Within LDA, cubic Rb2LiHgF6 in Fm-3m, no. 225 is found to have a density of electronic states g(E) within roughly 0.4 eV on either side of the Fermi level of 0.457 states/eV per atom, a G_VRH of 28.07 GPa, a Hill Young's modulus EH of 73.16 GPa, a c11 of 100.5 GPa, a c12 of 42.76 GPa and a c44 of 27.55 GPa.

Within PBEsol, Sc-site Cr (Cr_Sc) in orthorhombic yttrium scandate in Pnma, no. 62 (1 in every 8 substituted) is found to have a computed largest energy gap near the Fermi level of 1.931 eV and a computed energy gap between occupied and unoccupied states of 1.931 eV. Measurements on YScO3 (amorphous) find a band gap of 6.0 eV (film).

The (010) surface of BaGaSnSb3 in P21/m (9.0 Å film) was studied in HSE06 (remark: doubtful: this k-mesh is coarse for a metal), where its E_vac − E_CBM equals 3.99 eV.

Within r2SCAN, a (101)-oriented surface of tetragonal Ti4CoBi2 in I4/mcm, no. 140 (10.9 Å thick film) is found to have a work function of 3.75 eV.

C-site P (P_C) (site 4 of 6) in orthorhombic Ta4NbV3C8 in Pmm2, no. 25 (1 in every 16 substituted) was studied in rMS-RPBEl, where its density of electronic states g(E) within roughly 0.4 eV on either side of the Fermi level equals 0.397 states/eV per atom.

A (10-11)-oriented film of SrZn2 (about 14 Å thick, with europium in place of the outermost strontium) was studied in PBEsol, where its density of electronic states g(E) within roughly 0.2 eV on either side of the Fermi level equals 0.966 states/eV per atom, its spin polarisation near the Fermi level equals 19.55 % and its largest local spin magnetic moment μ_spin equals 6.876 Bohr magnetons.

Ti-site Co (Co_Ti) in monoclinic ordered Zr0.5Ti0.5Te2 in P2/m, no. 10 (1 in every 4 substituted) was studied in optB86b-vdW (remark: doubtful: it includes the strain energy of another functional's geometry), where its substitutional energy equals 2.39 eV.

Within rev-vdW-DF2, a 2D slab of orthorhombic LiSnBr3 in Cmc2_1, no. 36 (2 ML) is found to have a hole conductivity effective mass (directional harmonic mean) of 1.256 m0.